| Crystal | Space group | Case | Functional | Ionization potential [eV] |
|---|---|---|---|---|
| (112̄0) In₂NP surface | P3m1, trigonal | 5.7 Å thick film | PBE | 5.03 |
| platinum disulphide | P3̄m1, trigonal | freestanding sheet, 1-layer-thick film | PBE | 6.35 |